DFT results

We ran r2SCAN on Ba6Ca6Mg(CO3)13 in R3 and found that its magnetization M is 0.00 μ_B/atom.

When SnTaS3 in P-1 is calculated with r2SCAN+rVV10 (remark: the magnetic order is undecided), the magnetization M is 0.03 μ_B/atom.

When CaGd2ThS6 in Pmn21 is calculated with r2SCAN (remark: the magnetic order is undecided), the magnetization M is 0.00 μ_B/atom.

When K2Pb2O3 in I213 is calculated with vdW-DF-cx, the magnetization M is 0.00 μ_B/atom.

We ran LDA on TaGe2 in Pnma and found that its magnetization M is 0.00 μ_B/atom.

When Tm6Ta5C11 in P2/m is calculated with r2SCAN (remark: 4f moments left out), the magnetization M is 0.00 μ_B/atom.

We ran r2SCAN+rVV10 on ordered InAs0.75P0.25 in P-43m and found that its magnetization M is 0.00 μ_B/atom.

When MnRhB2 in Amm2 is calculated with r2SCAN, the magnetization M is 0.76 μ_B/atom.

We ran r2SCAN+rVV10 on K2SrO2 in P-3m1 and found that its magnetization M is 0.00 μ_B/atom.

When K2ZrO2(O2) in C2/c is calculated with r2SCAN, the magnetization M is 0.00 μ_B/atom.

We ran r2SCAN on Sc2Pt in Pnma and found that its magnetization M is 0.00 μ_B/atom.

We ran r2SCAN on Mo2ReSi6 in I4/mmm and found that its magnetization M is 0.00 μ_B/atom.